| compound | space group | system | method | average nearest-neighbor distance [Å] | ⟨dNN⟩ (Sn site, 6-fold coordination) [Å] |
|---|---|---|---|---|---|
| Sn7S5Se2 | R-3m | in the unit cell of Pb7S5Se2 | r2SCAN | 3.005 | 3.016 |